Q: What does r2SCAN meta-GGA give for Mg3TeO6 [No. 148]?
A: The density is 4.47 g/cm³, the energy above competing phases is -49 meV/atom and the cohesive energy is 4.78 eV/atom.
Experimentally, it has a density of 4.45 g/cm³ (single crystal, X-ray density, X-ray diffraction).

Q: What does PET-MAD give for rock-salt YSb [Fm-3m] (temperature: 800)?
A: The difference between the largest and the smallest expansion along the cell's axes, from 300 K to 800 K, in dynamics under a universal potential is 0.0 10⁻⁶/K.

Q: What does r2SCAN meta-GGA give for Ni11B8 [No. 55]?
A: The volume is 8.3 Å³ per atom.

Q: What does r2SCAN meta-GGA give for Ca3Au2Ga9 [No. 71]?
A: The volume is 19.1 Å³ per atom.

Task: estimate the r2SCAN+rVV10, against HSE06's band edges result for H in an interstitial position (H_i) in m-GaTe (remark: relaxed again to an a axis 6% shorter than its try's).
Answer: defect's donor level, below the conduction-band bottom 0.89 eV, defect's acceptor level, above the valence-band top 0.79 eV, defect's deepest level, from the nearer band edge 0.79 eV and formation energy of interstitial H⁺ at the valence-band top 0.93 eV

Task: estimate the r2SCAN+rVV10 result for C4N4S3(101) [No. 60].
Answer: surface energy 0.16 J/m²

Q: What does r2SCAN meta-GGA give for InAlWO6 [No. 150]?
A: The electronic permittivity by r2SCAN is 4.70.

Task: estimate the HSE06 hybrid DFT result for La2MgSiO6 [No. 148].
Answer: theoretical band gap 5.41 eV

Q: What does r2SCAN meta-GGA give for a neutral Pb-site vacancy (VPb) in K7LiPb8O12 [No. 146]?
A: The change of the net moment by a vacancy is 0.00 μB.

Task: estimate the r2SCAN meta-GGA result for HoTi31C31H [No. 12].
Answer: formation energy -0.94 eV per atom

Task: estimate the r2SCAN meta-GGA result for Mo8N7 [P-6m2] (no spin).
Answer: volume 10.5 Å³ per atom

Task: estimate the the study of doping limits (r2SCAN+rVV10, against HSE06's band edges) result for Rb2Sn2O3 [No. 166].
Answer: p-type doping limit above the valence-band top -1.08 eV and n-type doping limit below the conduction-band bottom -0.16 eV